[DFT-r2SCAN] L12 AgCu3 (Pm-3m), on the lattice of PdCu3: computed band gap = 0.0 eV
[vdW-DF-cx] Pb₅Si₂Sn (I4̄): computed band gap = 0.0 eV